DFT results

1. As3 O12 Pb2 Sb1 (space group No. 149): SevenNet-l3i5 (machine-learned potential) atomic volume 14 Å³ per atom